[HSE06+D3] niobium trisulphide-I, freestanding sheet, 1-layer slab: electron affinity = 4.1 eV
[DFT-PBEsol] K₂TlBr₃(010) slab [Immm, No. 71], 6.5 Å slab: electron affinity = 1.6 eV
[BEEF-vdW] UO₂F₂ (uranium difluoride dioxide), S_F defect in a sheet, 1 of 14 replaced (remark: doubtful: the result may have an error that comes from the set-up or the analysis): electron affinity = 8.2 eV
[DFT (LDA)] Cs₂ScCoBr₆(101̄0) slab [P3̄m1, No. 164], 13.1 Å slab: electron affinity = 2.6 eV
[PBEsol+U] NiV₂O₆ (nickel(II) metavanadate) [Amm2, No. 38], (010) surface, 10.7 Å slab: electron affinity = 5.9 eV
[HISS+SOC] Tl₄ZrTe₄(110) slab [C2/m, No. 12], 12.1 Å slab: electron affinity = 3.5 eV
[r²SCAN+D3(BJ)-ATM] KCuS(001) slab [Pnma, No. 62], 15.5 Å slab: electron affinity = 2.1 eV
[r²SCAN+rVV10] ordered MoS₀.₅Te₁.₅ [C2/m, No. 12], freestanding sheet, 1-layer slab (remark: doubtful): electron affinity = 4.3 eV
[DFT-r2SCAN] Cd₂OS(110) slab [I4̄2d, No. 122], 7.7 Å slab: electron affinity = 4.7 eV
[DFT-PBEsol] TlF₃ (thallic fluoride) [Pnma, No. 62], (100) surface, 8.8 Å slab: electron affinity = 7.1 eV
[DFT-PBEsol] Cd3Zn2Se2Te3 [R3m], (11-20) surface, 4.4 Å film: electron affinity = 3.5 eV
[N12] Ca₂CdAsBi(010) slab [Cmc2₁, No. 36], 8.1 Å slab: electron affinity = 2.0 eV
[optB88-vdW] Tl₂PdClBr₃(010) slab [Amm2, No. 38], 20.2 Å slab: electron affinity = 4.3 eV
[DFT-PBEsol] BaPdO₃(112̄0) slab [P6₃mc, No. 186], 5.7 Å slab: electron affinity = 3.3 eV
[DFT (LDA)] Sc3InGaN5 [Imm2], (010) surface, 9.0 Å film: electron affinity = 3.4 eV
[DFT-HSE06] NaRhSe₂(112̄0) slab [R3̄m, No. 166], 9.4 Å slab: electron affinity = 4.2 eV
[DFT-PBEsol] KBr₃ (potassium tribromide) [P1̄, No. 2], (001) surface, 21.0 Å slab: electron affinity = 4.4 eV
[HISS] Mg₂CuAs₂O₈(001) slab [P1̄, No. 2], 18.6 Å slab: electron affinity = 4.4 eV
[DFT-HSE06] CsYSnCl6 [P312], (11-20) surface, 7.2 Å film: electron affinity = 2.4 eV
[mTASK] CsNaZnS₂(100) slab [C2/c, No. 15], 10.0 Å slab: electron affinity = 0.6 eV
[DFT-r2SCAN] MgC₂ (magnesium dicarbide) [P4₂/mnm, No. 136], (110) surface, 5.5 Å slab: electron affinity = 3.1 eV
[DFT-HSE06] InSb₂S₄F, freestanding sheet: electron affinity = 3.9 eV
[DFT-HSE06] Gd₂Si₂O₇ (gadolinium disilicate) [P2₁/c, No. 14], (010) surface, 11.0 Å slab: electron affinity = 1.7 eV
[HSE06+D3] Sb2STe2 [P2/m], sheet, 2 layers: electron affinity = 4.6 eV